DFT results

## MnNb2O6 (space group Pbcn)
r²SCAN+U results
density: 5.26 g/cm³
energy above competing phases: -59 meV/atom
experiment: density 5.27 g/cm³ (columbite, X-ray density)

## rhombohedral SnRu4Ge3 (space group #146)
r²SCAN results
volume: 15.1 Å³/atom

## orthorhombic SnPdTm (space group #62)
r²SCAN results
remark: 4f levels left out
calculated band gap: 0.00 eV

## cubic Sn3Ag3Ge2Sb6 (space group #217)
HSEsol results
energy of formation: 0.08 eV/atom

## monoclinic BiRb2SbF8 (space group #4)
r²SCAN results
bulk modulus: 26 GPa

## Mg2Mo3O8 (space group P63mc)
r²SCAN results
energy of formation: -2.43 eV/atom

## monoclinic GaInCd3As2Se2S (space group #8)
r²SCAN results
energy of formation: -0.61 eV/atom

## orthorhombic PtBa4 (space group #65)
r²SCAN+rVV10 results
remark: the magnetic order is undecided
largest atomic moment: 0.02 μB
magnetisation: 0.02 T
size of the spin polarisation at Fermi level: 23 %

## monoclinic Ga2InN3 (space group #9)
r²SCAN results
net moment: 0.00 μB/atom

## LiLa2Lu5Pd4 (space group P4/mmm)
r²SCAN results
energy of formation: -0.60 eV/atom

## orthorhombic YSbO3 (space group #62)
HSE results
calculated least direct gap: 3.84 eV
calculated band gap with spin-orbit coupling: 3.43 eV

## rhombohedral CdI (space group #166)
r²SCAN+rVV10 results
bulk modulus: 16 GPa